formula, symmetry, system, theory, remark, result, experiment
Zn₂CdSe₃, "Imm2, no. 44", -, HISS, -, computed minimum direct band gap 2.386 eV, -
ordered In₀.₆Ga₀.₄As₀.₂Sb₀.₈, "R3m, no. 160", -, HISS, doubtful, computed minimum direct band gap 0.418 eV, -
cadmium sulfide, "P4₂/mnm, no. 136", -, GW (G0W0@HSE06), -, computed minimum direct band gap 2.618 eV, "CdS (greenockite, P63mc): band gap = 2.4 eV"
WMoO6, R3m, +2% uniaxial strain along [0001], ωB97X, -, computed minimum direct band gap 8.903 eV; E(ε) − E(0) 2.403 meV atom⁻¹; uniaxial stress (tension positive) 2.914 GPa, -
Rb3SbTe3, R3m, -, HSE06, -, computed minimum direct band gap 1.836 eV; hole effective mass (harmonic mean over directions) 0.882 mₑ, -
half-Heusler PdYSb, -, -, LDA, -, computed minimum direct band gap 0.946 eV, -
PtSe₂Br₆, "P1̄, no. 2", -, vdW-DF3-opt2, -, computed minimum direct band gap 1.235 eV, -
ordered Hg₀.₅Zn₀.₅Te, "P4̄m2, no. 115", (001) plane strained biaxially by +1.5%, evGW@r2SCAN, -, computed minimum direct band gap 0.953 eV, -
Zn2Al2S2Se3, P-3m1, -, HSE06+D3, -, computed minimum direct band gap 1.749 eV, -
AgTeO, P1, -, HSE06, -, computed minimum direct band gap 2.044 eV, -
HgCs₂FBr₃, "Immm, no. 71", -, r2SCAN, -, computed minimum direct band gap 2.555 eV, -
Au₂BaSiTe₃Se, "P1, no. 1", under uniaxial strain of -0.8% in the [100] direction, DD-r2SCANH, -, computed minimum direct band gap 1.648 eV, -